First-principles data

- La$_5$Cu$_4$P$_4$O$_4$Cl$_2$ in I4/mmm, neutral Cl-on-Cu antisite defect (ClCu), 38-atom cell, chemical potentials of the pure elements: r²SCAN (remark: doubtful: the cell, or its vacuum, may be too small for this result) defect formation enthalpy ΔH$_f$ 0.69 eV
- SrAg$_2$GeS$_4$ in I222: evGW0@r2SCAN photon energy at which the absorption coefficient reaches 10 μm⁻¹ 3.446 eV, reflectance R at λ = 589 nm 19.35 %, 589 nm refractive index 2.570, Im(ñ) at 589 nm 0.009, 193 nm refractive index 2.644, Im(ñ) at 193 nm 1.449
- ordered AlAs$_{0.5}$Sb$_{0.5}$ in Cm, substitutional Sn on the Sb site (SnSb) (site 1 of 3), 1/8 substitution: PBEsol substitution energy 0.42 eV
- Cd$_4$MnSe$_4$Te in I$\bar{4}$, substitutional P on the Te site (PTe), 1/4 substitution: r2SCAN+rVV10 cell spin magnetic moment 19 μ_B, largest atomic spin magnetic moment 4.387 μ_B
- MgSc$_4$C$_2$S(11$\bar{2}$0) in P$\bar{6}$m2, 5.0 Å thick film: LDA electronic density of states near the Fermi level (within about 0.2 eV) 0.740 states/eV per atom
- ZnSnGe$_2$O$_7$ in C2, substitutional Si on the Sn site (SiSn), 1/4 substitution: r²SCAN a 6.623 angstrom, lattice parameter b 8.297 angstrom, c 4.824 angstrom, avg. dopant–NN distance (6 neighbors) 1.805 angstrom, relative variation of the volume per atom -4.342 %
- CsLiMgS$_2$ in I$\bar{4}$m2: SCAN+rVV10 (remark: doubtful: it includes the strain energy of another functional's geometry) formation energy -1.66 eV per atom
- Hf$_2$Zr$_2$Se$_4$Te$_3$S in Cm: vdW-DF-cx electronic density of states near the Fermi level (within about 0.4 eV) 0.217 states/eV per atom